When Mn6CoNiP8 (space group Cm) is calculated with MACE-MPA-0 (machine-learned potential), the bulk modulus is 191 GPa.
When cubic Sr₈N₄O (space group #216) is calculated with MACE-MPA-0+D3(BJ) (machine-learned potential), the bulk modulus is 46 GPa.
When tetragonal AuMgCa₂ (space group #123) is calculated with DFT-PBEsol, the bulk modulus is 34 GPa.
When monoclinic Ti₂AgLi₃Cs₄Te₈ (space group #5) is calculated with PET-MAD-S 1.6 (machine-learned potential), the bulk modulus is 15 GPa.
We ran MACE-MPA-0 (machine-learned potential) on trigonal VCrRbCl₆ (space group #149) and found that its bulk modulus is 15 GPa.
We ran PET-OMAD-S (machine-learned potential) on monoclinic Sn₂Pb₄Te₃Se₃ (space group #12) and found that its bulk modulus is 44 GPa.
When HfFeRhAl (space group F-43m) is calculated with DFT-PBEsol, the bulk modulus is 202 GPa.
We ran N12 on rhombohedral Ti₂SrBaO₆ (space group #160) and found that its bulk modulus is 125 GPa.
When tetragonal Al₂CuAu₇ (space group #139) is calculated with PET-OMAD-S (machine-learned potential) (remark: doubtful: it relaxed to a cell whose proportions differ from the given one's by over 8%), the bulk modulus is 130 GPa.
We ran PET-MAD-S 1.6 (machine-learned potential) on orthorhombic W₂TaHfSi₂ (space group #42) and found that its bulk modulus is 205 GPa.
We ran PET-MAD-S 1.6+D3(BJ) (machine-learned potential) on monoclinic Bi₂ScSbSe₆ (space group #8) and found that its bulk modulus is 35 GPa.
When monoclinic Y₄SiSeS₂ (space group #10) is calculated with PET-OMat-S (machine-learned potential), the bulk modulus is 76 GPa.
When orthorhombic Au₆La₅Ca (space group #71) is calculated with MACE-MPA-0 (machine-learned potential), the bulk modulus is 59 GPa.
When rhombohedral AlGa₄N₂P₃ (space group #160) is calculated with DFT-PBEsol, the bulk modulus is 103 GPa.
We ran PET-OMAD-S (machine-learned potential) on monoclinic GaAl₃Hg₂Se₄Te₄ (space group #5) and found that its bulk modulus is 32 GPa.
When orthorhombic FeCr₂ (space group #69) is calculated with DFT-PBEsol, the bulk modulus is 260 GPa.